First-principles data

formula; symmetry; system; method; remark; overall reaction energy per atom removed [eV]
(101̄0) surface of fluorinated wurtzite-type ZnO, 11.9 F atoms/nm²; -; reaction Zn* + 2 F* + 2 CH3CN(g) → Zn vacancy + ZnF2(CH3CN)2(g) at a top Zn atom (originally bonded to 4 F and 1 O), cell area 1.34 nm²; r²SCAN+rVV10; "not checked against measurements; the surface is metastable, as it has a lower form"; 1.49
HfF₄ surface with (100) orientation; -; reaction Hf* + 4 F* + HCl(g) → Hf vacancy + HfF3Cl(g) + HF(g) at a top Hf atom (originally bonded to 6 F), cell area 1.52 nm²; RPBE//r²SCAN+rVV10; r2SCAN+rVV10 missed its lab check on which materials etch; 1.01
a-HfO₂ with 6.7 F/nm²; -; reaction Hf* + 4 F* + Si(CH3)3(OCH3)(g) → Hf vacancy + HfF3(OCH3)(g) + SiF(CH3)3(g) at a top Hf atom (originally bonded to 5 F and 1 O), cell area 1.19 nm²; HSE06-D3(BJ)//r²SCAN+rVV10; "r2SCAN+rVV10 missed its lab check on which materials etch; one patch of a glass that a learned potential made; the surface is metastable, as it has a lower form"; 3.79
fluorinated α-Al₂O₃(0001) with 10.2 F/nm²; -; reaction Al* + 3 F* + pyridine(g) → Al vacancy + AlF3(py)(g) (py = pyridine) at a top Al atom (originally bonded to 3 F and 3 O), on a reconstructed surface, cell area 1.37 nm²; ωB97M-V//r²SCAN+rVV10; "not checked against measurements; the starting site has a lower form; the surface has many rebuilt forms, and lower ones may exist"; 2.65
defective α-AlF₃(011̄2) surface with one AlF₃ added as an ad-unit; -; reaction Al* + 3 F* + 2 HBr(g) → AlFBr2(g) + 2 HF(g) at the added Al atom (originally bonded to 5 F), cell area 1.92 nm²; r²SCAN+rVV10; this method missed its lab check on which materials etch; 3.95
ZrF₄ bulk phase; C2/c; etch reaction ZrF4(s) + 2 CO(g) → ZrF4(CO)2(g); r²SCAN+rVV10; -; 1.97
MnCl₂ surface with (101̄4) orientation; -; reaction Mn* + 2 Cl* + 2 CH4(g) → Mn vacancy + Mn(CH3)2(g) + 2 HCl(g) at a top Mn atom (originally bonded to 5 Cl), cell area 1.58 nm²; ωB97M-V//r²SCAN+rVV10; r2SCAN+rVV10 missed its lab check on which materials etch; 7.41
LaF₃ bulk phase; P-3c1; etch reaction LaF3(s) + 2 H(Me2amd)(g) → LaF(Me2amd)2(g) + 2 HF(g) (Me2amd = N,N'-dimethylacetamidinate); rev-vdW-DF2//r²SCAN+rVV10; only r2SCAN+rVV10 has a lab check's verdict; 4.97
fluorinated β-Ga2O3(010), with 11.6 F per nm²; -; reaction Ga* + 3 F* + 2 SiCl4(g) → Ga vacancy + GaFCl2(g) + 2 SiFCl3(g) at a top Ga atom (originally bonded to 3 F and 2 O), 1.37 nm² cell; rev-vdW-DF2//r²SCAN+rVV10; "r2SCAN+rVV10 missed its lab check on which materials etch; the surface is metastable, as it has a lower form"; 2.25